Calculations on a Zn atom (neighbours O at 1.95, 1.97 and 1.97 Å; nearest metal Zn at 2.72 Å; 2.11 Å from the defect) at an O vacancy (charge +1; the missing O was bonded to 4 Zn; nearest metals Zn at 1.8 Å, Zn at 2.1 Å, Zn at 3.1 Å, Zn at 3.2 Å and In at 3.4 Å) in a-InGaZnO (In:Ga:Zn = 1:1:4) with HSE06 on r2SCAN geometries (remark: not checked against measurements; a learned potential made the glass; it may ionize in a larger cell; the isotropic part lacks core polarization; this form is never the stable one in HSE06) yield an isotropic HFCC of ⁶⁷Zn of 266 MHz, a ⁶⁷Zn HFC tensor principal value of least magnitude of 256 MHz, a ⁶⁷Zn hyperfine coupling Ayy (intermediate-magnitude principal value) of 257 MHz and a ⁶⁷Zn hyperfine tensor eigenvalue of greatest magnitude of 285 MHz.
Calculations on a Zn atom (neighbours O at 1.95, 1.97 and 1.98 Å; H at 1.68 Å; nearest metal Zn at 2.96 Å; 1.68 Å from the defect) at an O vacancy holding one H (charge 0; as H on metal; the missing O was bonded to 4 Zn; nearest metals Zn at 2.0 Å, Zn at 2.0 Å, Zn at 2.1 Å, Zn at 2.3 Å and Zn at 3.5 Å) in a-GaZnO (Ga:Zn = 1:5) with HSE06 on r2SCAN geometries (remark: not checked against measurements; a learned potential made the glass; it may ionize in a larger cell; the isotropic part lacks core polarization; this form is never the stable one in HSE06) yield an isotropic HFCC of ⁶⁷Zn of 28.1 MHz, a ⁶⁷Zn HFC tensor principal value of least magnitude of 26.3 MHz, a ⁶⁷Zn hyperfine coupling Ayy (intermediate-magnitude principal value) of 26.5 MHz and a ⁶⁷Zn hyperfine tensor eigenvalue of greatest magnitude of 31.4 MHz.
With LAK on r2SCAN geometries, we obtain for a Zn atom (neighbours O at 1.89 and 1.90 Å; nearest metal Zn at 2.63 Å; 1.75 Å from the defect) with the most spin in its sphere at an O vacancy with one H 4.0 Å away (charge 0; as H on metal; the missing O was bonded to 1 Ga and 3 Zn; the metals nearest to the vacant site are Zn at 1.6 Å, Zn at 1.7 Å, Zn at 1.8 Å, Zn at 3.5 Å and Zn at 3.5 Å) in a-InGaZnO (In:Ga:Zn = 1:3:6) (remark: not checked against measurements; a learned potential made the glass; the isotropic part lacks core polarization; this form is never the stable one in HSE06) an isotropic HFCC of ⁶⁷Zn of 456 MHz, a ⁶⁷Zn HFC tensor principal value of least magnitude of 444 MHz, a ⁶⁷Zn hyperfine coupling Ayy (intermediate-magnitude principal value) of 447 MHz and a ⁶⁷Zn hyperfine tensor eigenvalue of greatest magnitude of 477 MHz.
Calculations on a Zn atom (neighbours O at 1.92, 2.01 and 2.03 Å; nearest metal Zn at 2.80 Å; 1.88 Å from the defect) at an O vacancy with one H 2.9 Å away (charge 0; as H on metal; the missing O was bonded to 1 Ga and 3 Zn; the metals nearest to the vacant site are Zn at 1.7 Å, Zn at 1.9 Å, Ga at 3.4 Å, Zn at 3.4 Å and Ga at 3.6 Å) in a-GaZnO (Ga:Zn = 1:2) with HSE06 on r2SCAN geometries (remark: not checked against measurements; a learned potential made the glass; the isotropic part lacks core polarization; this form is never the stable one in HSE06) yield an isotropic HFCC of ⁶⁷Zn of 304 MHz, a ⁶⁷Zn HFC tensor principal value of least magnitude of 295 MHz, a ⁶⁷Zn hyperfine coupling Ayy (intermediate-magnitude principal value) of 295 MHz and a ⁶⁷Zn hyperfine tensor eigenvalue of greatest magnitude of 321 MHz.
With HSE06 on r2SCAN geometries, we obtain for a Zn atom (neighbours O at 1.93, 1.94 and 2.01 Å; nearest metal Ga at 2.71 Å; 2.25 Å from the defect) at an O vacancy holding one H (charge 0; as H on metal; the missing O was bonded to 1 In, 1 Ga and 1 Zn; nearest metals Ga at 1.3 Å, Zn at 2.2 Å, In at 2.3 Å, In at 3.1 Å and Ga at 3.5 Å) in a-InGaZnO4 model prepared by cooling at 270 K/ps (remark: not checked against measurements; a learned potential made the glass; it may ionize in a larger cell; the isotropic part lacks core polarization; this form is never the stable one in HSE06) an isotropic HFCC of ⁶⁷Zn of 125 MHz, a ⁶⁷Zn HFC tensor principal value of least magnitude of 114 MHz, a ⁶⁷Zn hyperfine coupling Ayy (intermediate-magnitude principal value) of 118 MHz and a ⁶⁷Zn hyperfine tensor eigenvalue of greatest magnitude of 142 MHz.
Calculations on a Zn atom (neighbours O at 1.88, 1.93 and 2.10 Å; H at 1.80 Å; nearest metal In at 2.75 Å; 1.8 Å from the defect) at an O vacancy holding one H (charge 0; as H on metal; the missing O was bonded to 3 In and 1 Zn; nearest metals Zn at 1.9 Å, In at 2.0 Å, In at 2.3 Å, In at 2.6 Å and Zn at 3.7 Å) in a-InGaZnO (In:Ga:Zn = 1:1:2) with LAK on r2SCAN geometries (remark: not checked against measurements; a learned potential made the glass; it may ionize in a larger cell; the isotropic part lacks core polarization; this form is never the stable one in HSE06) yield an isotropic HFCC of ⁶⁷Zn of 38.2 MHz, a ⁶⁷Zn HFC tensor principal value of least magnitude of 33.3 MHz, a ⁶⁷Zn hyperfine coupling Ayy (intermediate-magnitude principal value) of 37.1 MHz and a ⁶⁷Zn hyperfine tensor eigenvalue of greatest magnitude of 44.1 MHz.